Calculated properties

## amorphous Ga-Zn oxide (Ga:Zn = 1:2), Zn atom (bonded to 4 O; 2.61 Å from the defect) at interstitial H (charge +1; as a hydroxyl; nearest metals Zn at 2.3 Å, Zn at 2.4 Å, Ga at 2.5 Å, Zn at 2.5 Å and Zn at 2.6 Å)
LAK on r2SCAN geometries results
remark: such values missed their lab check; a learned potential made the glass
⁶⁷Zn quadrupolar coupling constant C_Q: 16.8 MHz

## a-InGaZnO4 obtained at a quenching rate of 3 K ps⁻¹, Zn atom (bonded to 4 O at 1.97 to 2.06 Å), defect-free, melt-quenched sample 4
r2SCAN with semicore states results
remark: such values missed their lab check; a learned potential made the glass
⁶⁷Zn quadrupolar coupling constant C_Q: 25.4 MHz

## amorphous In-Ga-Zn oxide (In:Ga:Zn = 3:1:2), Zn atom (bonded to 4 O at 1.92 to 1.99 Å), defect-free, quenched sample 7
DFT-r2SCAN results
remark: such values missed their lab check; a learned potential made the glass
⁶⁷Zn quadrupolar coupling constant C_Q: 9.2 MHz
electric-field-gradient (EFG) asymmetry η: 0.49

## a-In–Ga–Zn–O with cation ratio In:Ga:Zn = 1:1:2, Zn atom (bonded to 4 O; 3.58 Å from the defect) at an O vacancy (charge +2; the missing O was bonded to 1 In, 1 Ga and 2 Zn; nearest metals Zn at 1.7 Å, In at 2.3 Å, Ga at 2.5 Å, Zn at 3.1 Å and Zn at 3.3 Å)
LAK on r2SCAN geometries results
remark: such values missed their lab check; a learned potential made the glass; includes a lasting rearrangement of the glass
⁶⁷Zn quadrupolar coupling constant C_Q: 24.7 MHz

## amorphous ternary oxide containing indium and zinc in a mole ratio of 1 to 3, Zn atom (bonded to 3 O and 1 H; to 5 O without the defect; 1.74 Å from the defect) at an O vacancy holding one H (charge -1; as H on metal; the missing O was bonded to 1 In and 3 Zn; nearest metals Zn at 1.5 Å, Zn at 2.0 Å, Zn at 2.1 Å, In at 2.1 Å and In at 3.5 Å)
LAK on r2SCAN geometries results
remark: such values missed their lab check; a learned potential made the glass; it may ionize in a larger cell; metals trap two of the electrons, and in HSE06 such forms are almost never as stable as charge +1
⁶⁷Zn quadrupolar coupling constant C_Q: -15.7 MHz

## amorphous In-Ga-Zn oxide (In:Ga:Zn = 1:3:6), Zn atom (bonded to 4 O; 2.98 Å from the defect) at an O vacancy holding one H (charge +1; as H on metal; the missing O was bonded to 1 In and 2 Zn; nearest metals Zn at 1.9 Å, In at 2.1 Å, Zn at 2.4 Å, Zn at 3.0 Å and Zn at 3.0 Å)
LAK on r2SCAN geometries results
remark: such values missed their lab check; a learned potential made the glass
⁶⁷Zn quadrupolar coupling constant C_Q: -16.8 MHz

## amorphous In-Zn oxide (In:Zn = 1:1), Zn atom (bonded to 4 O at 1.98 to 2.00 Å), defect-free, quenched sample 2
LAK on r2SCAN geometries results
remark: such values missed their lab check; a learned potential made the glass
⁶⁷Zn quadrupolar coupling constant C_Q: -8.7 MHz

## a-In–Ga–Zn–O with cation ratio In:Ga:Zn = 3:1:1, Zn atom (bonded to 4 O; 3.91 Å from the defect) at an O vacancy (charge 0; the missing O was bonded to 2 In and 1 Zn; nearest metals In at 2.0 Å, Zn at 2.1 Å, In at 2.6 Å, In at 2.7 Å and Ga at 3.4 Å)
LAK on r2SCAN geometries results
remark: such values missed their lab check; a learned potential made the glass; it may ionize in a larger cell
⁶⁷Zn quadrupolar coupling constant C_Q: 16.5 MHz